DFT results

r²SCAN run on C1 Si1 [P6_3mc], Si-site In at the C core of the vacancy-type Frank partial dislocation, 4H polytype, b = 1/4[0001], line direction ⟨11-20⟩, fault plane (0001), lowest-energy core found, one defect every 12.3 Å along the line finished: nearest-neighbor distance of In at the dislocation core, charge state -1 = 2.14 angstrom, net atomic charge of In at the dislocation core from Löwdin population analysis, charge state -1 = 0.64 e, distance from the dislocation core center to the most stable site, q = -1 = 2.6 angstrom, excess Voronoi volume, in the undecorated dislocation core, of the lowest-energy site for defect charge -1 = 10.4 %